DFT results

compound	space group	case	functional	calculated smallest direct gap [eV]
AcCsS2	P63/mmc	-	DFT-r2SCAN	3.206
ZnCs2ClI3	Immm	in the unit cell of Cs2CdClI3	DFT-PBEsol	2.041
Ge3Cl2Br4	P-3m1	+3.6% (0001) biaxial strain, out-of-plane dimension fixed	B3PW91	3.652
FeAsP	P2/m	-	DFT-HSE06	1.788